DFT results

PBEsol ΔSCF on r2SCAN+rVV10 geometries gives a surface Si atom (bonded to 3 Si, and to O of the adsorbate; level with the adsorbate-free surface's top heavy atom) beside reacted HCHO (turned into CH3O (with H from the slab, on Si)) on Si(100)-(2×1), with one H on each dimer atom (coverage 0.85 per nm²) (remark: other products may be lower) a Si 2p3/2 core-electron binding energy (CEBE) from the adsorbate-free substrate's vacuum level on a scale anchored to one measured line of 104.73 eV and a silicon 2p3/2 core-electron binding energy shift (ΔCEBE) from the same level in the substrate of 0.74 eV. PBE0-D3(BJ)/SMD//B3LYP-D4 predicts that Si(OH)2F-OSiH3 + NH2OH(aq) (Si–O cleavage, attack via the etchant's O, SiO2 cluster model) (3 further explicit waters, etchant at 1 mol/L, associative path) (remark: this method missed its lab check) has a Gibbs free energy of the reactant complex relative to the separated reactants at 25 °C of 5.6 kJ/mol, a Gibbs free energy change at 25 °C from the separated reactants to transition state 1 (Si-O bond-forming step) of 36.5 kJ/mol, a Gibbs energy change from the separated reactants to the first intermediate (adduct) at 25 °C of 15.3 kJ/mol, a TS2 free energy referenced to the free reactants (H-transfer step, T = 25 °C) of 68.2 kJ/mol, a relative Gibbs energy of the adduct INT2 (25 °C, separated reactants as zero) of 69.6 kJ/mol and a ΔG(TS3, Si–O cleavage) vs. separated reactants at 25 °C of 79.9 kJ/mol.